{"formula": "film of cubic CaO(100) on hexagonal CdS(101̄0)", "xc": "r2SCAN+rVV10", "ideal work of separation (W_sep) [J/m^2]": 0.714, "smallest cross-interface atomic separation [Å]": 2.29, "interface dipole (ID) [eV]": -2.45}
{"formula": "film of tetragonal TiAl₃(112) on orthorhombic AlGaN₂(100) [wurtzite (11-20)]", "xc": "r2SCAN+rVV10", "remark": "this method failed a lab check: work of separation", "ideal work of separation (W_sep) [J/m^2]": 2.68}
{"formula": "Fm-3m KF(100) on Pna21 CdP2(100), fit 2", "xc": "r2SCAN+rVV10", "ideal work of separation (W_sep) [J/m^2]": 0.287, "smallest cross-interface atomic separation [Å]": 2.35, "interface dipole (ID) [eV]": -1.83}
{"formula": "film of low-BaSi₂O₅(100) on rhombohedral Al₂O₃(011̄2)", "xc": "r2SCAN+rVV10", "ideal work of separation (W_sep) [J/m^2]": 0.859, "smallest cross-interface atomic separation [Å]": 1.88, "interface dipole (ID) [eV]": -3.21}
{"formula": "film of cubic BaZrO₃(110) on rhombohedral double perovskite Ba₂BiSbO₆(112̄0)", "xc": "r2SCAN+rVV10", "ideal work of separation (W_sep) [J/m^2]": 2.40, "smallest cross-interface atomic separation [Å]": 2.04, "interface dipole (ID) [eV]": -0.200}
{"formula": "film of hexagonal Co(0001) on cubic YZn(111)", "xc": "r2SCAN+rVV10", "ideal work of separation (W_sep) [J/m^2]": 3.08, "smallest cross-interface atomic separation [Å]": 2.46, "work function difference (film minus the substrate) [eV]": 1.19}
{"formula": "film of cubic RuAl(100) on cubic BaSnO₃(100)", "xc": "r2SCAN+rVV10", "remark": "this method failed a lab check: work of separation", "ideal work of separation (W_sep) [J/m^2]": 3.23}
{"formula": "film of cubic CsCl(110) on orthorhombic perovskite BaTiO₃(010)", "xc": "r2SCAN+rVV10", "ideal work of separation (W_sep) [J/m^2]": 0.782, "smallest cross-interface atomic separation [Å]": 2.92, "interface dipole (ID) [eV]": -1.45}
{"formula": "film of B1 KF(100) on 3R-CuCrO₂(11̄02)", "xc": "r2SCAN+rVV10", "ideal work of separation (W_sep) [J/m^2]": 0.584, "smallest cross-interface atomic separation [Å]": 1.99, "interface dipole (ID) [eV]": -2.42}
{"formula": "film of rhombohedral Al₂O₃(0001) on orthorhombic V₂MoO₈(010)", "xc": "r2SCAN+rVV10", "ideal work of separation (W_sep) [J/m^2]": 1.04, "smallest cross-interface atomic separation [Å]": 1.82, "interface dipole (ID) [eV]": -0.623}
{"formula": "film of α-Al(100) on monoclinic Lu₂SiO₅(101̄)", "xc": "r2SCAN+rVV10", "remark": "this method failed a lab check: work of separation", "ideal work of separation (W_sep) [J/m^2]": 0.755}
{"formula": "film of cubic CaO(100) on cubic BN(110)", "xc": "r2SCAN+rVV10", "ideal work of separation (W_sep) [J/m^2]": 0.417, "smallest cross-interface atomic separation [Å]": 2.88, "interface dipole (ID) [eV]": -0.296}